compound; space group; theory; calculated E_gap [eV]
TaRe3S5Te3; No. 156; LDA; 0.00